DFT results

Calculations on Te2SO4F6 [P212121] with r2SCAN yield an effective hole mass parallel to b of 1.9 m₀, an effective hole mass parallel to a of 4.3 m₀ and a m*h,∥c of 5.9 m₀. Calculations on Br3 Na1 Rb2 [No. 15] with r2SCAN+rVV10 yield a m*h,∥c of 2.0 m₀, a hole effective mass along a* of 6.1 m₀ and an effective hole mass parallel to b of 6.2 m₀. With r2SCAN, we obtain for H3 I1 Li4 O3 [No. 11] an effective hole mass parallel to b of 4.2 m₀, an effective mass of holes at 23° to the a-axis of 6.7 m₀ and a hole effective mass at 14° from [101] of 27 m₀. With r2SCAN+rVV10, we obtain for C14H16N2O2S4 [No. 14] an effective mass of holes at 2° to the a-axis of 12 m₀, an effective hole mass parallel to b of 24 m₀ and a mh* (2° from c*) of 43 m₀. With r2SCAN, we obtain for F10 Pa1 Rb4 [No. 12] an effective hole mass parallel to b of 6.9 m₀. With r2SCAN, we obtain for CaCO3-IIIb [P-1] a hole effective mass at 9° from [1−1−1] of 1.4 m₀, a hole effective mass at 6° from [01−1] of 3.7 m₀ and a hole effective mass at 14° from [111] of 35 m₀. With r2SCAN+rVV10, we obtain for Au1 Cl1 Cs4 I2 [No. 10] an effective hole mass parallel to b of 2.5 m₀, a hole effective mass at 9° from [10−1] of 2.7 m₀ and a hole effective mass at 8° from [101] of 4.8 m₀. Calculations on H2 Ra1 [No. 194] with r2SCAN yield a m* of holes parallel to the (001) plane of 0.49 m₀ and a m*h,∥c of 1.6 m₀. With r2SCAN, we obtain for O6 Pd1 Pr2 Zn1 [No. 14] a mh* (15° from a*) of 2.3 m₀, an effective hole mass parallel to b of 2.7 m₀ and a hole mass 15° off the c-axis of 3.5 m₀. Calculations on Li5 P3 Ti1 [No. 15] with r2SCAN yield an effective hole mass parallel to b of 0.75 m₀, a hole mass 2° off the c-axis of 0.93 m₀ and a mh* (2° from a*) of 3.3 m₀. Calculations on Sr2ZnSnO5 [Cmc21] with r2SCAN yield an effective hole mass parallel to a of 1.5 m₀, a m*h,∥c of 3.2 m₀ and an effective hole mass parallel to b of 42 m₀. Calculations on Sc3RhO6 [R-3] with r2SCAN yield a m* of holes parallel to the (001) plane of 3.4 m₀ and a m*h,∥c of 4.8 m₀.